First-principles data

Formula	Space group	Functional	Result	lab value
post-perovskite MgSiO3	-	HSE06	computed min. direct gap 7.03 eV	MgSiO3 (enstatite, Pbca): band gap 8.8 eV (300 K, normal-incidence specular reflectance)
Cr3(PO4)2	P21/c	r²SCAN+U	largest atom-resolved magnetic moment 3.16 Bohr magnetons; μ0M 0.00 T; ferromagnetic stabilization energy relative to the lowest competing magnetic order -20 meV per magnetic atom	-